HSE predicts that a gallium dopant on a zinc site in Y2CuZnAs2O2 (P-4m2) (1 of 4 replaced) has a density of states within about 0.4 eV of the Fermi level of 0.139 states/eV per atom.
GGA-PBEsol gives Nb4O5 (P42/nmc) a density of states within about 0.4 eV of the Fermi level of 0.312 states/eV per atom.